Calculated properties

* cubic aluminium monoselenide (Fm-3m): DFT (LDA) N(E) within ~0.4 eV of E_F 0.412 states/eV per atom
* Zr2Ti2Ag (Cmme), 2 + 2 superlattice: r²SCAN+D3(BJ) (remark: doubtful: the cells may differ in a second way, such as a distortion that only some of them made, so their differences needn't come from the stated change) N(E) within ~0.4 eV of E_F 0.984 states/eV per atom
* tetragonal NbZn2Tl (P4/mmm): vdW-DF-cx N(E) within ~0.4 eV of E_F 0.308 states/eV per atom
* tetragonal Sc2Ni8ZnAu (P-4m2), superlattice period 2 + 2: WC N(E) within ~0.4 eV of E_F 0.944 states/eV per atom
* Hf2RhAu3 (P4mm): rMS-RPBEl N(E) within ~0.4 eV of E_F 0.416 states/eV per atom
* orthorhombic Ag2BiSb (Pmma), superlattice period 1 + 1: DFT (LDA) N(E) within ~0.4 eV of E_F 0.439 states/eV per atom
* tetragonal CaLaSe2 (P4/mmm): DFT-HSE06 N(E) within ~0.4 eV of E_F 0.284 states/eV per atom
* TiPdNiAl (F-43m): r²SCAN+rVV10 N(E) within ~0.4 eV of E_F 0.732 states/eV per atom